{"formula": "rhombohedral BiNaSe2", "sg": "R-3m, no. 166", "xc": "DFT-PBE", "remark": "doubtful", "hole effective mass (harmonic mean over directions) [m_0]": 0.703}
{"formula": "trigonal AlGa2As3", "sg": "P3m1, no. 156", "xc": "DFT-PBEsol", "hole effective mass (harmonic mean over directions) [m_0]": 0.112, "Hill shear modulus [GPa]": 41.91, "Young's modulus E in the Hill approximation [GPa]": 104.9, "C11 [GPa]": 134.1, "C12 [GPa]": 42.88}
{"formula": "MoO3", "sg": "Pna21", "case": "+0.75% shear strain between [001] and [010]", "xc": "RPBE", "remark": "doubtful", "hole effective mass (harmonic mean over directions) [m_0]": 3.553}
{"formula": "orthorhombic Ge3ZrSn2O9", "sg": "Cmmm, no. 65", "xc": "DFT-PBEsol", "remark": "doubtful", "hole effective mass (harmonic mean over directions) [m_0]": 0.630}
{"formula": "trigonal ordered W0.5Mo0.5S1.5Se0.5", "sg": "P3m1, no. 156", "xc": "DFT (LDA)", "hole effective mass (harmonic mean over directions) [m_0]": 0.734}
{"formula": "cubic ordered Sn0.25Si0.75C", "sg": "P-43m, no. 215", "xc": "DFT-PBEsol", "hole effective mass (harmonic mean over directions) [m_0]": 0.595, "Hill shear modulus [GPa]": 147.7, "Young's modulus E in the Hill approximation [GPa]": 354.3, "C11 [GPa]": 331.6, "C12 [GPa]": 128.7}
{"formula": "CdZnSe2", "sg": "P-4m2", "case": "+3% biaxial strain in the (001) plane", "xc": "AM05", "hole effective mass (harmonic mean over directions) [m_0]": 0.189}
{"formula": "rhombohedral ordered Ga0.5Al1.5O3", "sg": "R-3, no. 148", "case": "+2% strain applied along the [11-20] axis", "xc": "DFT-PBEsol", "remark": "doubtful", "hole effective mass (harmonic mean over directions) [m_0]": 1.856}
{"formula": "rhombohedral ScLiO2", "sg": "R-3m, no. 166", "xc": "DFT-PBEsol", "remark": "doubtful", "hole effective mass (harmonic mean over directions) [m_0]": 1.516}
{"formula": "rhombohedral TaBiBa2O6", "sg": "R-3, no. 148", "xc": "DFT-PBEsol", "remark": "doubtful", "hole effective mass (harmonic mean over directions) [m_0]": 0.413}
{"formula": "monoclinic ordered Sn0.25Ge0.25Si0.5O2", "sg": "Pm, no. 6", "xc": "DFT-PBE", "hole effective mass (harmonic mean over directions) [m_0]": 1.415}
{"formula": "TlAg3Se2", "sg": "C2/m", "xc": "DFT-r2SCAN", "hole effective mass (harmonic mean over directions) [m_0]": 0.348}